Calculated properties

[r2SCAN] SrPd4Si (Pnma): G-modulus = 35 GPa, elastic modulus = 94 GPa